Formula  Space group  Functional  Remark  Mixing enthalpy (reference states: Zn and Mg, both in space group P63/mmc) [meV atom⁻¹]
ordered Mg$_{0.25}$Zn$_{0.75}$  P6$_3$/mmc, hexagonal  LAK  doubtful: it includes the strain energy of another functional's geometry  -48.18